DFT results

With PBEsol, we obtain for Te-doped m-ZrO2 (P21/c), 3.12 cat% Te (zero external stress, random alloy modelled by one Zr31TeO64 SQS) (remark: not checked against measurements) an ε∞ (mean) of 5.38. Calculations on monoclinic (P21/c) ZrO2 with La on 6.25% and Ge on 3.12% of cation sites and compensating vacancies on 1.56% of O sites (zero external stress, random alloy modelled by one Zr29La2GeO63 SQS) with PBEsol (remark: not checked against measurements) yield an ε∞ (mean) of 5.21. Calculations on the tetragonal polymorph of HfO2 (P42/nmc) with 3.12% of its cation sites taken by La and 3.12% by Nb (zero external stress, random alloy modelled by one Hf30LaNbO64 SQS) with r²SCAN (remark: not checked against measurements; the tetragonal cell is distorted, and is tetragonal only on average) yield an ε∞ (mean) of 4.72. With r²SCAN, we obtain for barium-doped tetragonal ZrO2 (space group P42/nmc) with Ba on 3.12% of its cation sites and compensating vacancies on 1.56% of its O sites (in-plane cell vectors of the polar phase's (111) plane scaled by +2% biaxial strain, own orientation of lowest energy, one special quasi-random Zr31BaO63 cell) (remark: not checked against measurements; the tetragonal cell is distorted, and is tetragonal only on average) an ε∞ (mean) of 4.99. Calculations on tetragonal (P42/nmc) HfO2 with Ce on 12.5% of the cation sites (clamped to the polar phase's (001) plane at +2% biaxial strain, in its own lowest orientation, one quasi-random Hf28Ce4O64 cell) with r2SCAN+rVV10 (remark: not checked against measurements; the tetragonal cell is distorted, and is tetragonal only on average) yield an ε∞ (mean) of 4.80. With LDA, we obtain for calcium-doped tetragonal Hf0.5Zr0.5O2 (space group P42/nmc) with Ca on 6.25% of its cation sites and compensating vacancies on 3.12% of its O sites (in-plane cell vectors of the polar phase's (001) plane scaled by -2% biaxial strain, own orientation of lowest energy, one special quasi-random Hf15Zr15Ca2O62 cell) (remark: not checked against measurements; the tetragonal cell is distorted, and is tetragonal only on average) an ε∞ (mean) of 5.22. Calculations on Al:Hf0.5Zr0.5O2, tetragonal P42/nmc, 6.25% cation-site substitution with 1.56% compensating and 3.12% additional uncompensated O-site vacancies (zero external stress, random alloy modelled by one Hf15Zr15Al2O61 SQS) with PBEsol (remark: not checked against measurements; the cell is held, and may deform if free) yield an ε∞ (mean) of 5.70. With r²SCAN, we obtain for HfO2 in the tetragonal P42/nmc phase with 6.25% silicon substitution on the cation sublattice (in-plane cell vectors of the polar phase's (111) plane scaled by -3% biaxial strain, own orientation of lowest energy, one special quasi-random Hf30Si2O64 cell) (remark: not checked against measurements; the tetragonal cell is distorted, and is tetragonal only on average) an ε∞ (mean) of 4.55. With HSE06, we obtain for Pca2_1 Hf0.5Zr0.5O2:(La,Si) with 12.5% La and 6.25% Si on the cation sublattice and 3.12% charge-compensating V_O on the O sublattice (zero external stress, random alloy modelled by one Hf13Zr13La4Si2O62 SQS) (remark: not checked against measurements; the polar phase is strongly distorted) an ε∞ (mean) of 4.31. With HSE06, we obtain for Sc/Ta co-substituted Pca2₁ HfO2 (Sc on 12.5% of cation sites, Ta on 12.5% of cation sites) (zero external stress, random alloy modelled by one Hf24Sc4Ta4O64 SQS) (remark: not checked against measurements) an ε∞ (mean) of 4.51. Calculations on tetragonal (P42/nmc) ZrO2 with Y on 6.25% of the cation sites, Si on 3.12% of the cation sites and compensating vacancies on 1.56% of the O sites (stress-free, one quasi-random Zr29Y2SiO63 cell) with r²SCAN (remark: not checked against measurements) yield an ε∞ (mean) of 4.90. With r2SCAN+rVV10, we obtain for Ca/Mo co-substituted Pca2₁ ZrO2 (Ca on 3.12% of cation sites, Mo on 3.12% of cation sites) (zero external stress, random alloy modelled by one Zr30CaMoO64 SQS) (remark: not checked against measurements) an ε∞ (mean) of 5.14. With LDA, we obtain for the P42/nmc tetragonal modification of HfO2 (epitaxially strained to the (101) plane of the polar phase at -2% biaxial strain, in its own lowest-energy orientation) (remark: not checked against measurements) an ε∞ (mean) of 5.22. With r²SCAN, we obtain for tetragonal (P42/nmc) Hf0.5Zr0.5O2 co-doped with Gd on 3.12% and Ga on 3.12% of the cation sites, with compensating vacancies on 1.56% of the O sites (zero external stress, random alloy modelled by one Hf15Zr15GdGaO63 SQS) (remark: not checked against measurements; the tetragonal cell is distorted, and is tetragonal only on average) an ε∞ (mean) of 4.82. Calculations on monoclinic (P21/c) Hf0.5Zr0.5O2 with Al on 6.25% and Ge on 3.12% of cation sites and compensating vacancies on 1.56% of O sites (zero external stress, random alloy modelled by one Zr15Hf14Al2GeO63 SQS) with r²SCAN (remark: not checked against measurements) yield an ε∞ (mean) of 4.58. With r2SCAN+rVV10, we obtain for polar orthorhombic (Pca21) ZrO2 with N on 1.56% of the anion sites and F on 1.56% of the anion sites (stress-free, Zr32O62NF cell) (remark: not checked against measurements) an ε∞ (mean) of 5.08.